crystal, system, method, remark, result
"bare, unpassivated (100) TaC", surface C atom (bonded to 5 Ta; level with the surface's top heavy atom; one of 13 alike), r²SCAN ΔSCF on r²SCAN+rVV10 geometries, "its lab check passed, but had no case like this", "C 1s BE (vs. E_F, one-point calibration to experiment) 282.80 eV; C 1s relative binding energy (substrate line set to zero) -0.29 eV; initial-state part of BE(C 1s) − BE(substrate C 1s) -0.13 eV; C 1s final-state shift vs. the substrate line -0.16 eV"
(101) surface of α-cristobalite SiO2 with a single-silanol density of 4.9 nm⁻², "C atom (in C6H15HfN2; bonded to 2 H, N and C) of the adsorbed product of the step O-Hf(NEtMe)3* → O-Hf(NEtMe)(NMeCHMe)* + HNEtMe (earlier: Hf(NEtMe)4 binds at O-H and loses NEtMe as HNEtMe), surface coverage 0.61 nm⁻²", r²SCAN ΔSCF on r²SCAN+rVV10 geometries, "its lab check passed, but had no case like this; the product may have lower forms", BE(C 1s) relative to E_vac of the surface prior to adsorption (single-line experimental calibration) 290.79 eV